DFT results

Task: estimate the PBE+D3(BJ) result for WSeTe (P6$_{3}$mc) (+1.5% equibiaxial strain in (0001)) (remark: doubtful).
Answer: relative permittivity ε$_{r}$ (electronic contribution, averaged over directions) 15.12

Q: What does PET-OMat-S (machine-learned potential) give for CoB (Cmcm) (ε_[100] = +2.4%, uniaxial) (remark: without LO-TO splitting)?
A: The highest-frequency Γ mode without LO–TO splitting is 700 cm^-1.

Q: What does GGA-PBE give for SrHfSb$_{6}$ (Cm)?
A: The density of states N(E) averaged over approximately E$_{F}$ ± 0.2 eV is 0.479 states/eV per atom.

Task: estimate the GGA-PBE result for hexagonal Co$_{2}$Ge (P6$_{3}$/mmc).
Answer: unit-cell parameter a 4.000 angstrom, cell parameter along the c axis 5.006 angstrom, density 9.121 g/cc and ⟨d$_{NN}$⟩ 2.374 angstrom
As measured, it has a = 3.92, c = 5 Å (NiAs type) and a density of 8.91 g/cm³ (hexagonal).

Q: What does GGA-PBEsol give for ordered Mg$_{0.5}$Cd$_{0.25}$Zn$_{0.25}$O (P3m1) (remark: doubtful)?
A: The static dielectric constant ε$_{0}$ is 8.2.

Q: What does GGA-PBEsol give for Co4GeSi (P-6m2)?
A: The heat of formation is -0.31 eV atom⁻¹.

Task: estimate the GGA-PBE result for CrNbCSi (R3m) ((0001) plane strained biaxially by -2.4%, remaining dimensions unchanged).
Answer: magnetic moment per atom 0.07 Bohr magnetons per atom

Task: estimate the GGA-PBEsol result for Zr2HfTiO8 (Immm).
Answer: atomic volume 12.0 Å^3/atom

Task: estimate the LAK result for BaSrFeBiO6 (F-43m) (remark: not the ground state).
Answer: magnetic moment per atom 0.33 Bohr magnetons per atom

Q: What does DFT-LDA give for FeNiGe (P6$_{3}$/mmc) ((11-20) plane strained biaxially by +2.4%, remaining dimensions unchanged)?
A: The magnetic moment per atom is 0.60 Bohr magnetons per atom.

Task: estimate the rev-vdW-DF2 result for HfPtS$_{4}$ (P2/m) (remark: doubtful).
Answer: hole effective mass m$_{h}$* harmonically averaged over directions 0.581 m_0

Task: estimate the GGA-PBE result for Hf$_{3}$Si$_{3}$N$_{8}$ (P-6).
Answer: heat of formation -1.10 eV atom⁻¹

Q: What does r2SCAN+D3(BJ) give for antifluorite K$_{2}$Se (remark: without LO-TO splitting)?
A: The highest-frequency Γ mode without LO–TO splitting is 132 cm^-1.

Task: estimate the RPBE result for MoO$_{3}$ (Pna2$_{1}$) (+1.5% [001]/[010] shear strain).
Answer: electron effective mass m* 0.44 m_0

Task: estimate the GGA-PBEsol result for half-Heusler YNiBi (-1.5% equibiaxial strain in (001)).
Answer: computed minimum direct band gap 0.884 eV

Task: estimate the GGA-PBEsol result for TiVO$_{4}$ (R-3m) (fixed TiZrO$_{4}$ cell).
Answer: ⟨d$_{NN}$⟩ 2.109 angstrom and mean distance d$_{avg}$ of the 8 nearest atoms from the V site 2.120 angstrom

Task: estimate the GGA-PBE result for TaAs (P-62m).
Answer: atomic volume 20.3 Å^3/atom

Task: estimate the PET-MAD-S 1.6 (machine-learned potential) result for ordered Cd$_{0.2}$Zn$_{0.8}$S (I-4m2) (+3% equibiaxial strain in (110)).
Answer: strain energy per atom 9.203 meV/atom and average in-plane stress (tensile positive) 2.245 GPa

Task: estimate the WC result for Ga$_{6}$P$_{5}$As (P3m1).
Answer: atomic volume 21.0 Å^3/atom

Q: What does DFT-LDA give for CuPt-ordered InGaAs2 (R3m) (-1.2% biaxial strain in the (0001) plane)?
A: The atomic volume is 24.5 Å^3/atom.

Task: estimate the r²SCAN result for KNiF$_{3}$ (I4/mcm) (remark: not the ground state).
Answer: highest spin moment of any atom 1.744 μB
Experimentally, KNiF3 (cubic, Pm-3m) has an ordered moment of 2.2 μB (for Ni, 4.2 K).

Task: estimate the GGA-PBEsol result for RbAu (Pm-3m) (remark: doubtful: the gap is so narrow that the bands may be crossed or inverted).
Answer: computed minimum direct band gap 1.478 eV

Q: What does PET-OMat-S (machine-learned potential) give for Sc$_{6}$InN$_{7}$ (R-3m)?
A: The lowest optical phonon frequency at Γ (imaginary shown as negative) is 78.91 cm^-1.

Q: What does PBE0+D3(BJ)-ATM give for Ga$_{2}$AlAs$_{2}$Sb (P3m1)?
A: The computed minimum direct band gap is 1.286 eV.

Task: estimate the GGA-PBE result for ZnHfSi$_{2}$O$_{7}$ (C2).
Answer: electron effective mass m* 0.48 m_0

Q: What does GGA-PBEsol give for Ta$_{2}$NbC$_{3}$ (Amm2)?
A: The atomic volume is 11.3 Å^3/atom.

Task: estimate the PBE+U result for KMn$_{3}$F$_{7}$ (Imma).
Answer: magnetic moment per atom 0.00 Bohr magnetons per atom

Task: estimate the GGA-PBEsol result for GaAl$_{5}$P$_{3}$As$_{3}$ (P3m1).
Answer: hole effective mass m$_{h}$* harmonically averaged over directions 0.287 m_0, Hill shear modulus 43.28 GPa, Young's modulus (Voigt–Reuss–Hill average) 109.7 GPa, C11 144.5 GPa and C12 49.83 GPa

Q: What does PET-OMat-S (machine-learned potential) give for CuAlSiSe$_{4}$ (I-4) (-1.5% equibiaxial strain in (001))?
A: The lowest optical phonon frequency at Γ (imaginary shown as negative) is 73.14 cm^-1.

Q: What does r²SCAN give for CoPdNi2 (C2/m) (+2% uniaxial strain along [100])?
A: The magnetic moment per atom is 0.95 Bohr magnetons per atom.

Q: What does SCAN give for TiSiO4 (P2) (-3.6% uniaxial strain along [010]) (remark: doubtful)?
A: The hole effective mass m$_{h}$* harmonically averaged over directions is 2.218 m_0.

Task: estimate the r²SCAN result for WCoAs (P4/nmm).
Answer: density of states N(E) averaged over approximately E$_{F}$ ± 0.2 eV 0.516 states/eV per atom, DOS spin polarization near E$_{F}$ 1.53 % and highest spin moment of any atom 0.590 μB